Calculated properties

harmonic transition-state theory on RPBE//rev-vdW-DF2 gives the reaction Ru(dmpd)2* + O* → Ru(CH3C(CH)CHC(CH2)CH3)(dmpd)* + OH* on Ru(0001) precovered with 5.0 O per nm² (1.59 nm² cell, dmpd: 2,4-dimethylpentadienyl) (remark: may be too fast, as any rise to the separated fragments isn't counted) a common logarithm of the rate constant of the forward reaction in s⁻¹ per site, at 200 °C and unit coverages of 0.8, a common logarithm of the rate constant of the forward reaction in s⁻¹ per site, at 300 °C and unit coverages of 3.0 and a common logarithm of the rate constant of the forward reaction in s⁻¹ per site, at 400 °C and unit coverages of 4.5.

harmonic transition-state theory on r2SCAN+rVV10//rev-vdW-DF2 gives the reaction AlH2(N(CH3)3)* → AlH(N(CH3)3)* + H* on Al-terminated D023-ZrAl3(110) (remark: the same calculation in rev-vdW-DF2 missed its lab check on barriers) a log10 of the forward rate constant in s⁻¹ at 200 °C of 9.2, a log10 of the forward rate constant in s⁻¹ at 300 °C of 10.0, a log10 of the forward rate constant in s⁻¹ at 400 °C of 10.5 and a 300 °C reverse rate constant per site at unit coverages, log10(k/s⁻¹) of 11.3.

harmonic transition-state theory on r2SCAN+rVV10//rev-vdW-DF2 gives loss of one I from SiI<sub>3</sub>OC(CH<sub>3</sub>)(CHC(CH<sub>3</sub>)(O))* to form SiI<sub>2</sub>OC(CH<sub>3</sub>)(CHC(CH<sub>3</sub>)(O))* and I* on mixed Co/Si-terminated CoSi<sub>2</sub>(110) (remark: the same calculation in rev-vdW-DF2 missed its lab check on barriers; a lower, chelated state may have been missed; the saddle has no imaginary mode on a rigid slab) a log10 of the forward rate constant in s⁻¹ at 200 °C of 8.4, a log10 of the forward rate constant in s⁻¹ at 300 °C of 9.1 and a log10 of the forward rate constant in s⁻¹ at 400 °C of 9.7.

harmonic transition-state theory on rev-vdW-DF2 gives the reaction Ni(iPr-dad)2* → Ni(iPr-dad)* + iPr-dad* on Al/Ni-terminated NiAl(110) precovered with 12.2 Al per nm² (1.64 nm² cell, iPr-dad: 1,4-diisopropyl-1,4-diazabutadiene) (remark: this method missed its lab check on clean surfaces' barriers; the barrier may be too high, as the path starts above the reactants' lowest state; no saddle was found on the path; may be too fast, as any rise to the separated fragments isn't counted) a log10 of the forward rate constant in s⁻¹ at 200 °C of -3.6, a log10 of the forward rate constant in s⁻¹ at 300 °C of -0.5, a log10 of the forward rate constant in s⁻¹ at 400 °C of 1.6 and a log10 γ at 300 °C, γ = reaction probability per gas-surface collision of -9.0.

harmonic transition-state theory on optB88-vdW//rev-vdW-DF2 predicts that the reaction SiH3SiH2* → SiH3* + SiH2* on Ni-terminated δ-Ni2Si(100) (axes b < a < c) precovered with 13.4 Si per nm² (1.05 nm² surface supercell) (remark: the same calculation in rev-vdW-DF2 missed its lab check on clean surfaces' barriers; the surface itself rearranges) has a log10 of the forward rate constant in s⁻¹ at 200 °C of -3.6, a log10 of the forward rate constant in s⁻¹ at 300 °C of -0.8, a log10 of the forward rate constant in s⁻¹ at 400 °C of 1.2 and a 300 °C reverse rate constant per site at unit coverages, log10(k/s⁻¹) of -2.9.

harmonic transition-state theory on RPBE//rev-vdW-DF2 gives the reaction Al(CH3CH(CH2)CH3)3* → Al(CH3CH(CH2)CH3)2* + CH3CH(CH2)CH3* on Al-terminated θ-CuAl2(001) precovered with 2.7 (Cp) per nm² (1.83 nm² surface supercell) (remark: the barrier may be too high, as the path starts above the reactants' lowest state; a lower path, on which other bonds change too, may exist; may be too fast, as any rise to the separated fragments isn't counted; the reactant is unbound in this method, so this means little) a log10 of the forward rate constant in s⁻¹ at 200 °C of -11.3, a log10 of the forward rate constant in s⁻¹ at 300 °C of -7.1 and a log10 of the forward rate constant in s⁻¹ at 400 °C of -4.2.

harmonic transition-state theory on RPBE//rev-vdW-DF2 gives the reaction Rh(acac)(cod)* → Rh(CH3C(O)CHC(CH2)O)(cod)* + H* on Rh(211) precovered with 7.9 O per nm² (1.78 nm² cell, acac: acetylacetonate, cod: 1,5-cyclooctadiene) (remark: the surface itself rearranges; may be too fast, as any rise to the separated fragments isn't counted; the reactant is unbound in this method, so this means little) a log10 of the forward rate constant in s⁻¹ at 200 °C of -3.4, a log10 of the forward rate constant in s⁻¹ at 300 °C of -0.6 and a log10 of the forward rate constant in s⁻¹ at 400 °C of 1.4.

harmonic transition-state theory on rev-vdW-DF2 predicts that the loss of adsorbed cyclo[CH<sub>2</sub>CHCHCHCHCH] from adsorbed Ir(cyclo[CH<sub>2</sub>CHCHCHCHCH])(MeCp), leaving adsorbed Ir(MeCp), on Ir(111) (remark: this method missed its lab check on barriers; an adsorbate's ring lies on the surface, and has nearly left its metal; the barrier may be far too high, as the path may not begin at the reactant's lowest pose) has a log10 of the forward rate constant in s⁻¹ at 200 °C of 6.1, a log10 of the forward rate constant in s⁻¹ at 300 °C of 7.5 and a log10 of the forward rate constant in s⁻¹ at 400 °C of 8.5.

harmonic transition-state theory on RPBE//rev-vdW-DF2 gives the reaction Al(Me-amd)(C2H5)2* → Al(C2H5)2* + Me-amd* on Al/Ru-terminated RuAl(110) (Me-amd: N,N'-dimethylacetamidinate) (remark: the reactant is unbound in this method, so this means little) a log10 of the forward rate constant in s⁻¹ at 200 °C of 12.0, a log10 of the forward rate constant in s⁻¹ at 300 °C of 12.2 and a log10 of the forward rate constant in s⁻¹ at 400 °C of 12.3.

harmonic transition-state theory on rev-vdW-DF2 predicts that the reaction CH3CH2I* → CH2CH2I* + H* on Mo(110) precovered with 3.6 PF3 per nm² (1.12 nm² cell) (remark: this method missed its lab check on clean surfaces' barriers; the saddle is mainly another motion than the bond's breaking; further bonds break past the saddle) has a log10 of the forward rate constant in s⁻¹ at 200 °C of 10.5, a log10 of the forward rate constant in s⁻¹ at 300 °C of 10.8, a log10 of the forward rate constant in s⁻¹ at 400 °C of 11.0 and a 300 °C reverse rate constant per site at unit coverages, log10(k/s⁻¹) of 6.7.

harmonic transition-state theory on RPBE//rev-vdW-DF2 gives MoO<sub>2</sub>Br<sub>2</sub>* dissociation into MoOBr<sub>2</sub>* and O* on Si-terminated Mo<sub>3</sub>Si(110) with 17.7 preadsorbed Mo atoms per nm² (1.35 nm² surface supercell) (remark: it may split as it lands; the barrier may be too high, as the path starts above the reactants' lowest state; may be too fast, as any rise to the separated fragments isn't counted) a log10 of the forward rate constant in s⁻¹ at 200 °C of 6.1, a log10 of the forward rate constant in s⁻¹ at 300 °C of 7.2 and a log10 of the forward rate constant in s⁻¹ at 400 °C of 8.0.

harmonic transition-state theory on r2SCAN+rVV10//rev-vdW-DF2 gives the reaction Hf(N(CH3)2)2(NH2)(Cp)* + H* → Hf(N(CH3)2)(NH2)(Cp)* + HN(CH3)2* on Hf/N-terminated HfN(100) (remark: the same calculation in rev-vdW-DF2 missed its lab check on barriers; a much lower path may exist) a common logarithm of the rate constant of the forward reaction in s⁻¹ per site, at 200 °C and unit coverages of -10.2, a common logarithm of the rate constant of the forward reaction in s⁻¹ per site, at 300 °C and unit coverages of -6.0, a common logarithm of the rate constant of the forward reaction in s⁻¹ per site, at 400 °C and unit coverages of -3.1 and a 300 °C reverse rate constant per site at unit coverages, log10(k/s⁻¹) of -1.5.

harmonic transition-state theory on optB88-vdW//rev-vdW-DF2 predicts that the reaction AlH3(N(CH3)3)* → AlH2(N(CH3)3)* + H* on Al/Rh-terminated RhAl(110) precovered with 11.9 F per nm² (1.01 nm² cell) (remark: the same calculation in rev-vdW-DF2 missed its lab check on clean surfaces' barriers; the surface itself rearranges; the layer rearranges into a lower form than its reference; an adsorbed state may be short-lived; it may split as it lands; the layer has a lower arrangement that the search missed; the saddle has no imaginary mode on a rigid slab; counts from the reactant's rearranged layer; may include a further rebuilding of the surface; the saddle is mainly another motion than the bond's breaking; may be too fast, as any rise to the separated fragments isn't counted) has a log10 of the forward rate constant in s⁻¹ at 200 °C of 9.5, a log10 of the forward rate constant in s⁻¹ at 300 °C of 10.0 and a log10 of the forward rate constant in s⁻¹ at 400 °C of 10.4.

harmonic transition-state theory on r2SCAN+rVV10//rev-vdW-DF2 predicts that the reaction Si3H8* → SiH3SiH2* + SiH3* on Si-terminated MnP-type RhSi(011) (axes b < a < c) precovered with 4.4 PF3 per nm² (1.58 nm² surface supercell) (remark: the same calculation in rev-vdW-DF2 missed its lab check on clean surfaces' barriers; it may split as it lands; only an estimate, as no saddle converged) has a log10 of the forward rate constant in s⁻¹ at 200 °C of 4.7, a log10 of the forward rate constant in s⁻¹ at 300 °C of 5.9 and a log10 of the forward rate constant in s⁻¹ at 400 °C of 6.7.

harmonic transition-state theory on optB88-vdW//rev-vdW-DF2 predicts that SiHCl<sub>3</sub>* dissociation into SiCl<sub>3</sub>* and H* on Si-terminated TaSi<sub>2</sub>(10-12) with 6.5 preadsorbed I atoms per nm² (1.53 nm² surface supercell) (remark: the same calculation in rev-vdW-DF2 missed its lab check on clean surfaces' barriers; the surface itself rearranges; an adsorbed state may be short-lived; the barrier may be too high, as the path starts above the reactants' lowest state; the layer rearranges into a higher form than its reference, and a lower one may exist; the search may have missed a lower arrangement of the layer; may be too fast, as any rise to the separated fragments isn't counted) has a log10 of the forward rate constant in s⁻¹ at 200 °C of -21.5, a log10 of the forward rate constant in s⁻¹ at 300 °C of -15.7 and a log10 of the forward rate constant in s⁻¹ at 400 °C of -11.7.

harmonic transition-state theory on optB88-vdW//rev-vdW-DF2 predicts that the reaction NiCp(NO)* → Ni(Cp)* + NO* on Ni/Si-terminated NiSi(111) precovered with 7.8 Ni per nm² (1.16 nm² surface supercell) (remark: the same calculation in rev-vdW-DF2 missed its lab check on clean surfaces' barriers; may be too fast, as any rise to the separated fragments isn't counted) has a log10 of the forward rate constant in s⁻¹ at 200 °C of 8.3, a log10 of the forward rate constant in s⁻¹ at 300 °C of 9.1, a log10 of the forward rate constant in s⁻¹ at 400 °C of 9.6 and a log10 γ at 300 °C, γ = reaction probability per gas-surface collision of 0.0.

harmonic transition-state theory on rev-vdW-DF2 gives the reaction Ti(N(CH3)2)4* → Ti(N(CH3)2)3* + N(CH3)2* on Si-terminated C54-TiSi2(111) precovered with 3.9 N(CH3)2 per nm² (1.82 nm² surface supercell) (remark: this method missed its lab check on clean surfaces' barriers; the search may have missed a lower arrangement of the layer; may be too fast, as any rise to the separated fragments isn't counted) a log10 of the forward rate constant in s⁻¹ at 200 °C of -14.7, a log10 of the forward rate constant in s⁻¹ at 300 °C of -10.3, a log10 of the forward rate constant in s⁻¹ at 400 °C of -7.2 and a log10 of the probability of reaction per impinging gas molecule at 300 °C, provided the layer does not block it of -23.9.

harmonic transition-state theory on rev-vdW-DF2 gives the reaction Ti(CH3CH(CH2)CH3)CpCl2* + H* → TiCpCl2* + CH3CH(CH3)CH3* on Al-terminated Al3Ti(110) (remark: this method missed its lab check on barriers; an adsorbate's ring lies on the surface, and has nearly left its metal) a common logarithm of the rate constant of the forward reaction in s⁻¹ per site, at 200 °C and unit coverages of 4.7, a common logarithm of the rate constant of the forward reaction in s⁻¹ per site, at 300 °C and unit coverages of 6.2 and a common logarithm of the rate constant of the forward reaction in s⁻¹ per site, at 400 °C and unit coverages of 7.2.

harmonic transition-state theory on RPBE//rev-vdW-DF2 gives the reaction Al(N(CH3)2)3* → Al(N(CH3)2)2* + N(CH3)2* on Al/Cu-terminated η2-CuAl(001) (axes b < c < a) a log10 of the forward rate constant in s⁻¹ at 200 °C of 5.5, a log10 of the forward rate constant in s⁻¹ at 300 °C of 6.9, a log10 of the forward rate constant in s⁻¹ at 400 °C of 7.9, a 300 °C reverse rate constant per site at unit coverages, log10(k/s⁻¹) of 6.8 and a log10 γ at 300 °C, γ = reaction probability per gas-surface collision of -1.0.

harmonic transition-state theory on RPBE//rev-vdW-DF2 gives the ligand dissociation step Al(N(CH<sub>3</sub>)<sub>2</sub>)Cl_ads → AlCl_ads + N(CH<sub>3</sub>)<sub>2</sub>_ads on the Al-terminated Ni<sub>2</sub>Al<sub>3</sub>(10-11) slab a log10 of the forward rate constant in s⁻¹ at 200 °C of 5.2, a log10 of the forward rate constant in s⁻¹ at 300 °C of 6.6, a log10 of the forward rate constant in s⁻¹ at 400 °C of 7.5 and a 300 °C reverse rate constant per site at unit coverages, log10(k/s⁻¹) of 2.3.

harmonic transition-state theory on r2SCAN+rVV10//rev-vdW-DF2 gives the reaction CO2* → CO* + O* on Ru/Si-terminated CsCl-type RuSi(110) precovered with 6.2 CO per nm² (0.97 nm² surface supercell) (remark: the same calculation in rev-vdW-DF2 missed its lab check on clean surfaces' barriers) a log10 of the forward rate constant in s⁻¹ at 200 °C of 10.4, a log10 of the forward rate constant in s⁻¹ at 300 °C of 10.5, a log10 of the forward rate constant in s⁻¹ at 400 °C of 10.5 and a 300 °C reverse rate constant per site at unit coverages, log10(k/s⁻¹) of 2.7.

harmonic transition-state theory on r2SCAN+rVV10//rev-vdW-DF2 predicts that SiBr<sub>2</sub>Cl<sub>2</sub>* → SiBr<sub>2</sub>Cl* + Cl* on Si-terminated ZrSi<sub>2</sub>(021) (c < a < b) (remark: the same calculation in rev-vdW-DF2 missed its lab check on barriers; DFT didn't follow the whole path) has a log10 of the forward rate constant in s⁻¹ at 200 °C of 9.8, a log10 of the forward rate constant in s⁻¹ at 300 °C of 10.3, a log10 of the forward rate constant in s⁻¹ at 400 °C of 10.6, a 300 °C reverse rate constant per site at unit coverages, log10(k/s⁻¹) of -5.7 and a log10 γ at 300 °C, γ = reaction probability per gas-surface collision of -3.1.

harmonic transition-state theory on r2SCAN+rVV10//rev-vdW-DF2 gives the SiH<sub>4</sub>(a) + Cl(a) → SiH<sub>3</sub>(a) + HCl(a) step on the Si termination of HfSi(210) (axis lengths b < c < a) (remark: the same calculation in rev-vdW-DF2 missed its lab check on barriers; the path's real top is probably higher; only an estimate, as no saddle converged; a reactant or product has no intact minimum) a common logarithm of the rate constant of the forward reaction in s⁻¹ per site, at 200 °C and unit coverages of -8.3, a common logarithm of the rate constant of the forward reaction in s⁻¹ per site, at 300 °C and unit coverages of -4.4 and a common logarithm of the rate constant of the forward reaction in s⁻¹ per site, at 400 °C and unit coverages of -1.7.

harmonic transition-state theory on RPBE//rev-vdW-DF2 gives the reaction Sc(acac)3* → Sc(CH3C(O)CHC(CH2)O)(acac)2* + H* on Al/Sc-terminated Al3Sc(111) precovered with 1.5 acac per nm² (2.03 nm² cell, acac: acetylacetonate) (remark: the barrier may be too high, as the path starts above the reactants' lowest state; the layer rearranges into a higher form than its reference, and a lower one may exist; may be too fast, as any rise to the separated fragments isn't counted; the reactant is unbound in this method, so this means little) a log10 of the forward rate constant in s⁻¹ at 200 °C of 1.8, a log10 of the forward rate constant in s⁻¹ at 300 °C of 3.8 and a log10 of the forward rate constant in s⁻¹ at 400 °C of 5.1.